DFT results

crystal, space group, system, theory, remark, result
MgZnO2, Pmc21, "Li on Zn's site, an ordered alloy", DD-RSH-CAM, this method missed its lab check on levels, emission bandwidth at 300 K for electron capture by a center of charge 0 0.73 eV
MgZn3Se4, P-43m, "Pt on Mg's site, an ordered alloy", DD-RSH-CAM, -, luminescence band width at 300 K for capture of a hole by the defect with charge -1 0.32 eV